Simulation summary

| formula | symmetry | theory | result |
|---|---|---|---|
| Au2SnBi | R3m | r2SCAN+rVV10 | interband imaginary permittivity ε″ at 0.5 eV 44; interband imaginary permittivity ε″ at 0.75 eV 66; interband imaginary permittivity ε″ at 1 eV 66; interband imaginary permittivity ε″ at 1.25 eV 46; interband imaginary permittivity ε″ at 1.5 eV 38; interband imaginary permittivity ε″ at 2 eV 25 |
| Ni2Pt2Cu | Immm | r2SCAN | interband imaginary permittivity ε″ at 0.5 eV 137; interband imaginary permittivity ε″ at 0.75 eV 86; interband imaginary permittivity ε″ at 1 eV 57; interband imaginary permittivity ε″ at 1.25 eV 43; interband imaginary permittivity ε″ at 1.5 eV 34; interband imaginary permittivity ε″ at 2 eV 20 |
| Mg8Pd2Ag | C2/m | r2SCAN | interband imaginary permittivity ε″ at 3 eV 6.5; interband imaginary permittivity ε″ at 5 eV 2.3 |
| Y3Pd3Zn8 | Immm | r2SCAN | interband imaginary permittivity ε″ at 3 eV 7.5; interband imaginary permittivity ε″ at 5 eV 6.8 |
| WMoB2 | I-4m2 | r2SCAN | interband imaginary permittivity ε″ at 0.5 eV 85; interband imaginary permittivity ε″ at 0.75 eV 59; interband imaginary permittivity ε″ at 1 eV 48; interband imaginary permittivity ε″ at 1.25 eV 44; interband imaginary permittivity ε″ at 1.5 eV 34; interband imaginary permittivity ε″ at 2 eV 30 |
| AuGe2Te2 | C2/c | r2SCAN+rVV10 | interband imaginary permittivity ε″ at 0.5 eV 36; interband imaginary permittivity ε″ at 0.75 eV 28; interband imaginary permittivity ε″ at 1 eV 22; interband imaginary permittivity ε″ at 1.25 eV 20; interband imaginary permittivity ε″ at 1.5 eV 19; interband imaginary permittivity ε″ at 2 eV 21 |
| AgGaSn | Cm | r2SCAN | interband imaginary permittivity ε″ at 3 eV 10; interband imaginary permittivity ε″ at 5 eV 3.1 |
| Y2HfTaN4 | P2/m | r2SCAN | interband imaginary permittivity ε″ at 3 eV 2.1; interband imaginary permittivity ε″ at 5 eV 3.1 |
| cubic perovskite SrTaO3 | Pm-3m | r2SCAN | interband imaginary permittivity ε″ at 0.5 eV 0.73; interband imaginary permittivity ε″ at 0.75 eV 0.21; interband imaginary permittivity ε″ at 1 eV 0.09; interband imaginary permittivity ε″ at 1.25 eV 0.04; interband imaginary permittivity ε″ at 1.5 eV 0.02; interband imaginary permittivity ε″ at 2 eV 0.25 |
| Ag3GeS4 | I-42m | r2SCAN | interband imaginary permittivity ε″ at 0.5 eV 18; interband imaginary permittivity ε″ at 0.75 eV 9.6; interband imaginary permittivity ε″ at 1 eV 6.0; interband imaginary permittivity ε″ at 1.25 eV 1.7; interband imaginary permittivity ε″ at 1.5 eV 1.4; interband imaginary permittivity ε″ at 2 eV 0.64 |
| Sc3IrZn8 | R3m | r2SCAN | interband imaginary permittivity ε″ at 3 eV 15; interband imaginary permittivity ε″ at 5 eV 11 |
| Pd3AuAs8 | R-3 | r2SCAN | interband imaginary permittivity ε″ at 0.5 eV 17; interband imaginary permittivity ε″ at 0.75 eV 22; interband imaginary permittivity ε″ at 1 eV 23; interband imaginary permittivity ε″ at 1.25 eV 32; interband imaginary permittivity ε″ at 1.5 eV 28; interband imaginary permittivity ε″ at 2 eV 33 |
| Nb2Au | I4/mmm | r2SCAN | interband imaginary permittivity ε″ at 0.5 eV 44; interband imaginary permittivity ε″ at 0.75 eV 42; interband imaginary permittivity ε″ at 1 eV 43; interband imaginary permittivity ε″ at 1.25 eV 40; interband imaginary permittivity ε″ at 1.5 eV 39; interband imaginary permittivity ε″ at 2 eV 26 |
| MgCo2Ga | P4/mmm | r2SCAN | interband imaginary permittivity ε″ at 0.5 eV 33; interband imaginary permittivity ε″ at 0.75 eV 19; interband imaginary permittivity ε″ at 1 eV 22; interband imaginary permittivity ε″ at 1.25 eV 23; interband imaginary permittivity ε″ at 1.5 eV 26; interband imaginary permittivity ε″ at 2 eV 19 |
| Ta3MoCr8 | P3m1 | r2SCAN | interband imaginary permittivity ε″ at 0.5 eV 98; interband imaginary permittivity ε″ at 0.75 eV 59; interband imaginary permittivity ε″ at 1 eV 38; interband imaginary permittivity ε″ at 1.25 eV 37; interband imaginary permittivity ε″ at 1.5 eV 36; interband imaginary permittivity ε″ at 2 eV 38 |
| YSc2HfRh4 | R-3m | r2SCAN | interband imaginary permittivity ε″ at 3 eV 7.4; interband imaginary permittivity ε″ at 5 eV 13 |
| Nd5Bi3 | P63/mcm | r2SCAN+rVV10 | interband imaginary permittivity ε″ at 3 eV 15; interband imaginary permittivity ε″ at 5 eV 12 |
| MgZnSi | F-43m | r2SCAN | interband imaginary permittivity ε″ at 0.5 eV 1.4; interband imaginary permittivity ε″ at 0.75 eV 1.3; interband imaginary permittivity ε″ at 1 eV 0.12; interband imaginary permittivity ε″ at 1.25 eV 0.04; interband imaginary permittivity ε″ at 1.5 eV 0.02; interband imaginary permittivity ε″ at 2 eV 22 |
| Mg5Au3In | P63/mcm | r2SCAN | interband imaginary permittivity ε″ at 0.5 eV 152; interband imaginary permittivity ε″ at 0.75 eV 72; interband imaginary permittivity ε″ at 1 eV 55; interband imaginary permittivity ε″ at 1.25 eV 34; interband imaginary permittivity ε″ at 1.5 eV 25; interband imaginary permittivity ε″ at 2 eV 14 |
| ZrNi4In | F-43m | r2SCAN | interband imaginary permittivity ε″ at 0.5 eV 113; interband imaginary permittivity ε″ at 0.75 eV 51; interband imaginary permittivity ε″ at 1 eV 39; interband imaginary permittivity ε″ at 1.25 eV 39; interband imaginary permittivity ε″ at 1.5 eV 30; interband imaginary permittivity ε″ at 2 eV 16 |
| La4GeSbS2 | P2/m | r2SCAN+rVV10 | interband imaginary permittivity ε″ at 0.5 eV 2.7; interband imaginary permittivity ε″ at 0.75 eV 2.4; interband imaginary permittivity ε″ at 1 eV 5.5; interband imaginary permittivity ε″ at 1.25 eV 8.1; interband imaginary permittivity ε″ at 1.5 eV 9.0; interband imaginary permittivity ε″ at 2 eV 6.4 |
| FeRu3Si2 | P4/mmm | r2SCAN | interband imaginary permittivity ε″ at 0.5 eV 22; interband imaginary permittivity ε″ at 0.75 eV 15; interband imaginary permittivity ε″ at 1 eV 14; interband imaginary permittivity ε″ at 1.25 eV 15; interband imaginary permittivity ε″ at 1.5 eV 20; interband imaginary permittivity ε″ at 2 eV 20 |
| Sr3Pt4As4 | Pmmm | r2SCAN | interband imaginary permittivity ε″ at 0.5 eV 41; interband imaginary permittivity ε″ at 0.75 eV 32; interband imaginary permittivity ε″ at 1 eV 18; interband imaginary permittivity ε″ at 1.25 eV 16; interband imaginary permittivity ε″ at 1.5 eV 17; interband imaginary permittivity ε″ at 2 eV 10 |
| V3Cr | R-3m | r2SCAN | interband imaginary permittivity ε″ at 3 eV 22; interband imaginary permittivity ε″ at 5 eV 9.6 |